Task: estimate the DFT-HSE06 result for ordered SrCaSi0.5Ge0.5O4 (C2).
Answer: enthalpy of formation -2.85 eV per atom

Task: estimate the DFT-PBEsol result for Zn2CdAl2Se6 (P1).
Answer: enthalpy of formation -0.71 eV per atom

Task: estimate the PBEsol+SOC result for ScAgZnAl (F-43m).
Answer: enthalpy of formation -0.36 eV per atom

Q: What does DFT-PBEsol give for Ti4Mo3Pt (Pmmm)?
A: The enthalpy of formation is -0.36 eV per atom.

Q: What does DFT-PBEsol give for Sr2CaPt3Si6 (C2/m)?
A: The enthalpy of formation is -0.77 eV per atom.

Q: What does DFT-HSE06 give for Y4Ti4Pb3Ge (I4mm) (remark: doubtful)?
A: The enthalpy of formation is -0.57 eV per atom.

Q: What does SCAN+rVV10 give for AgCuMn2O4 (P-6m2) (remark: not the ground state; doubtful: it includes the strain energy of another functional's geometry)?
A: The enthalpy of formation is -1.49 eV per atom.

Q: What does DFT-PBEsol give for ordered Mg0.5Hg0.5BeTe2 (P3m1)?
A: The enthalpy of formation is -0.33 eV per atom.